interface-adjacent O interstitial in the Al$_2$O$_3$/GaN(0001) heterostructure, 3.2 Å into the GaN from interface 1, the Ga face, (0001), of GaN against Al2O3, bonded to 4 Ga at charge +2, bonded to 2 Ga + 1 N at charge 0 by HISS (remark: one site in one model; shallow levels aren't counted; includes a wider rearrangement of the stack; the defect moves or rebonds away from this site) => stable charge with the Fermi level at the VBM of GaN 2 e, stable charge with the Fermi level at the CBM of GaN 0.00 e
an O vacancy with added 2 H near the interface of SiO2 on the polar faces of GaN, 1.4 Å into the amorphous SiO2 from interface 2, the N face, (000-1), of GaN against SiO2 by HISS (remark: one site in one model; shallow levels aren't counted; the passivant doesn't stay bonded at the defect; a nearby site is lower; a lower state of another sort isn't counted; includes a wider rearrangement of the stack) => stable charge with the Fermi level at the VBM of GaN 4 e, stable charge with the Fermi level at the CBM of GaN 0.00 e
O on N's site with added H near the interface of Si3N4 on the polar faces of GaN, 3.9 Å into the GaN from interface 1, the Ga face, (0001), of GaN against Si3N4 by HISS (remark: one site in one model; shallow levels aren't counted) => stable charge with the Fermi level at the VBM of GaN 2 e, stable charge with the Fermi level at the CBM of GaN 0.00 e
near-interface V_Ga, fully strained (pseudomorphic) Al$_{0.25}$Ga$_{0.75}$N on GaN(0001), 3.5 Å into the Al0.25Ga0.75N from interface 2, the N face, (000-1), of GaN against Al0.25Ga0.75N, at a site bonded to 4 N by HSE (remark: one site in one model; shallow levels aren't counted; the defect moves or rebonds away from this site; includes a wider rearrangement of the stack) => stable charge with the Fermi level at the VBM of GaN 4 e, stable charge with the Fermi level at the CBM of GaN -3 e
interstitial H near the interface of Al2SiO5 on GaN(0001), 1.8 Å into the GaN from interface 1, the Ga face, (0001), of GaN against Al2SiO5, bonded to 1 N at charge +1, bonded to 1 Ga at charge -1 by HISS (remark: one site in one model; shallow levels aren't counted; its depth differs with its charge) => stable charge with the Fermi level at the VBM of GaN 1 e, stable charge with the Fermi level at the CBM of GaN -1 e